Computed values

formula & symmetry & case & method & remark & result \\
\hline
LaMnRuP₂(1 0 0) surface & I-4m2 & 6.0 Å film & DFT-PBEsol & doubtful & mean nearest-neighbor separation 2.404 Å; separation of the film's two opposite outermost atomic planes 4.322 Å; smallest interatomic separation 2.212 Å \\
CeRuSn & C2/m & (010) surface, 7.1 Å film & DFT (r2SCAN) & - & mean nearest-neighbor separation 2.370 Å; separation of the film's two opposite outermost atomic planes 5.038 Å; smallest interatomic separation 2.167 Å \\
cubic Cs₂NaAlF₆(1 1 0) surface & Fm-3m & 6.1 Å film & hybrid DFT (HSE06) & - & mean nearest-neighbor separation 2.059 Å; separation of the film's two opposite outermost atomic planes 5.114 Å; smallest interatomic separation 1.767 Å \\
CrZn4 & - & (110) film, about 13 Å thick ({210} on the underlying cubic axes), with Cd for the outermost Zn & DFT-PBEsol & - & mean nearest-neighbor separation 2.625 Å; vertical height h between the lowest and highest atoms 11.96 Å; d_NN between a substituted site and the rest of the film 2.728 Å \\
Co₅Ni₂(0 0 1) surface & C2/m & 16.2 Å film & DFT (r2SCAN) & - & mean nearest-neighbor separation 2.408 Å; separation of the film's two opposite outermost atomic planes 15.24 Å; smallest interatomic separation 2.304 Å \\
Nb₂NiAl₃(10-10) surface & P6₃/mmc & 8.9 Å film & DFT (r2SCAN) & - & mean nearest-neighbor separation 2.576 Å; separation of the film's two opposite outermost atomic planes 7.576 Å; smallest interatomic separation 2.448 Å \\
Mg₇Sn(1 0 0) surface & I4/mmm & 4.5 Å film & DFT (r2SCAN) & - & mean nearest-neighbor separation 3.040 Å; separation of the film's two opposite outermost atomic planes 2.927 Å; smallest interatomic separation 3.002 Å \\
Cr2C & R-3m & (11-20) surface, 4.1 Å film & DFT-PBEsol & - & mean nearest-neighbor separation 1.882 Å; separation of the film's two opposite outermost atomic planes 3.033 Å; smallest interatomic separation 1.854 Å \\
HfTiSi(10-10) surface & P-62m & 18.0 Å film & DFT (r2SCAN) & - & mean nearest-neighbor separation 2.631 Å; separation of the film's two opposite outermost atomic planes 16.61 Å; smallest interatomic separation 2.521 Å \\
Ga₅NPAs₃(0 1 0) surface & Cm & 3.8 Å film & hybrid DFT (HSE06) & - & mean nearest-neighbor separation 2.159 Å; separation of the film's two opposite outermost atomic planes 3.082 Å; smallest interatomic separation 1.849 Å \\
YAg₈(1 1 0) surface & I4/mmm & 6.2 Å film & DFT (r2SCAN) & - & mean nearest-neighbor separation 2.919 Å; separation of the film's two opposite outermost atomic planes 4.274 Å; smallest interatomic separation 2.881 Å \\
Sr₅Mg(10-10) surface & R32 & 8.1 Å film & DFT-PBEsol & - & mean nearest-neighbor separation 3.611 Å; separation of the film's two opposite outermost atomic planes 6.785 Å; smallest interatomic separation 3.520 Å \\
MoMnIrSi(1 1 0) surface & F-43m & 8.4 Å film & DFT (r2SCAN) & doubtful & mean nearest-neighbor separation 2.550 Å; separation of the film's two opposite outermost atomic planes 6.642 Å; smallest interatomic separation 2.513 Å \\
ScFeGe & I4/mmm & (001) surface, 12.5 Å film & DFT-PBEsol & - & mean nearest-neighbor separation 2.497 Å; separation of the film's two opposite outermost atomic planes 9.734 Å; smallest interatomic separation 2.420 Å \\
MoRuGe4 & P21/m & (010) surface, 7.0 Å film & DFT (r2SCAN) & - & mean nearest-neighbor separation 2.511 Å; separation of the film's two opposite outermost atomic planes 5.586 Å; smallest interatomic separation 2.403 Å \\
CoPt₂(0 0 1) surface & Cmcm & 5.7 Å film & DFT-PBEsol & - & mean nearest-neighbor separation 2.583 Å; separation of the film's two opposite outermost atomic planes 3.784 Å; smallest interatomic separation 2.506 Å \\
PdPtGe(10-10) surface & P6₃mc & 10.6 Å film & DFT (r2SCAN) & - & mean nearest-neighbor separation 2.459 Å; separation of the film's two opposite outermost atomic planes 9.480 Å; smallest interatomic separation 2.348 Å \\
Mg₆PtAg₂(10-10) surface & P-3m1 & 16.2 Å film & DFT (r2SCAN) & - & mean nearest-neighbor separation 2.727 Å; smallest interatomic separation 2.616 Å \\
PbRu₂O₆(11-20) surface & P-31m & 10.5 Å film & DFT (r2SCAN) & - & mean nearest-neighbor separation 1.919 Å; separation of the film's two opposite outermost atomic planes 10.48 Å; smallest interatomic separation 1.668 Å \\
BaMg₂P₂O₈(10-11) surface & P-3 & 4.0 Å film & hybrid DFT (HSE06) & - & mean nearest-neighbor separation 1.704 Å; separation of the film's two opposite outermost atomic planes 2.103 Å; smallest interatomic separation 1.503 Å \\
Nb₅Se₄(1 0 1) surface & I4/m & 6.4 Å film & DFT (r2SCAN) & - & mean nearest-neighbor separation 2.593 Å; separation of the film's two opposite outermost atomic planes 5.290 Å; smallest interatomic separation 2.516 Å \\
PtTa2S4Se2 & C2/m & sheet, 2 layers & r2SCAN+D3(BJ) & - & mean nearest-neighbor separation 2.424 Å; vertical height h between the lowest and highest atoms 9.498 Å; mean spacing of neighbouring layers 5.990 Å \\
NiCuAl4 & P-3m1 & (10-10) surface, 7.3 Å film & DFT (r2SCAN) & - & mean nearest-neighbor separation 2.427 Å; separation of the film's two opposite outermost atomic planes 6.885 Å; smallest interatomic separation 2.363 Å \\
NbW₃(1 1 0) surface & Fm-3m & 4.5 Å film & DFT (r2SCAN) & - & mean nearest-neighbor separation 2.622 Å; separation of the film's two opposite outermost atomic planes 2.435 Å; smallest interatomic separation 2.595 Å \\
LaFeSi₃(1 0 0) surface & I4mm & 8.3 Å film & DFT (r2SCAN) & - & mean nearest-neighbor separation 2.423 Å; separation of the film's two opposite outermost atomic planes 6.234 Å; smallest interatomic separation 2.218 Å \\
Y₄SnC₂Bi(11-20) surface & P-6m2 & 9.0 Å film & DFT (r2SCAN) & - & mean nearest-neighbor separation 2.543 Å; separation of the film's two opposite outermost atomic planes 7.308 Å; smallest interatomic separation 2.299 Å \\
Fe₂Co₃Ge(10-10) surface & P-3m1 & 3.4 Å film & DFT-PBEsol & - & mean nearest-neighbor separation 2.260 Å; separation of the film's two opposite outermost atomic planes 2.270 Å; smallest interatomic separation 2.179 Å \\
V3Mo3Sb2 & R32 & (10-10) surface, 10.1 Å film & DFT (r2SCAN) & - & mean nearest-neighbor separation 2.492 Å; separation of the film's two opposite outermost atomic planes 8.661 Å; smallest interatomic separation 2.293 Å \\
WNiAl(0 1 0) surface & Cmmm & 14.7 Å film & DFT (r2SCAN) & - & mean nearest-neighbor separation 2.493 Å; separation of the film's two opposite outermost atomic planes 12.99 Å; smallest interatomic separation 2.420 Å \\
GaAl₄N₂P₃(1 0 0) surface & I-4m2 & 5.4 Å film & DFT (r2SCAN) & - & mean nearest-neighbor separation 2.055 Å; separation of the film's two opposite outermost atomic planes 4.267 Å; smallest interatomic separation 1.876 Å \\
Bi₃Se₃O(0001) surface & P6₃/m & 15.1 Å film & DFT (r2SCAN) & - & mean nearest-neighbor separation 2.492 Å; separation of the film's two opposite outermost atomic planes 12.14 Å; smallest interatomic separation 2.213 Å \\
Rb₂PdSSe(1 0 0) surface & Imm2 & 3.7 Å film & DFT (r2SCAN) & - & mean nearest-neighbor separation 2.663 Å; separation of the film's two opposite outermost atomic planes 3.094 Å; smallest interatomic separation 2.173 Å \\